wurtzite AlN, S–S complex (S<sub>N</sub>–S<sub>N</sub>), charge -1, spin 1/2, about Cs symmetry, nucleus: Al with 3 N at 1.89 to 1.90 Å and 1 S at 2.25 Å, with the most spin / r2SCAN on HSE06 geometries (remark: the isotropic part lacks core polarization) / ²⁷Al isotropic hyperfine coupling constant 289 MHz / ²⁷Al dipolar hyperfine coupling b (A<sub>∥</sub> = a<sub>iso</sub> + 2b) 30.6 MHz
α-Al<sub>2</sub>O<sub>3</sub> [R-3c, rhombohedral], C–La complex (C<sub>O</sub>–La<sub>Al</sub>), charge -1, spin 1/2, about C1 symmetry, nucleus: Al with 5 O at 1.88 to 2.06 Å and 1 C at 1.89 Å, 1.89 Å from the atom with the most spin / DD-PBE0 on HSE06 geometries (remark: the isotropic part lacks core polarization) / ²⁷Al isotropic hyperfine coupling constant -40.3 MHz / ²⁷Al dipolar hyperfine coupling b (A<sub>∥</sub> = a<sub>iso</sub> + 2b) 1.87 MHz